Cs$_2$CdHgCl$_6$ in Fm-3m
functional: PBEsol
remark: doubtful: the cell and its end members may not have kept one structure
alloy formation enthalpy from the Pm-3m parent compounds CsCdCl$_3$ and CsHgCl$_3$: 4.178 meV/atom

TaWN2 in Imm2, (100) surface, 5.8 Å film
functional: PBEsol
remark: doubtful: it includes the strain energy of another functional's geometry
surface energy γ: 2.69 J/m^2